According to PBEsol, NaAuF2 (space group P21/m) has a mean separation ⟨d⟩ between gold and its 8 closest neighbors of 2.682 angstrom.